HSE predicts that Y<sub>3</sub>CoO<sub>6</sub> (Cmc2<sub>1</sub>, #36) has an E (HSE06) of 164 GPa, a shear elastic modulus of 62.9 GPa and a HSE06 bulk modulus of 139 GPa.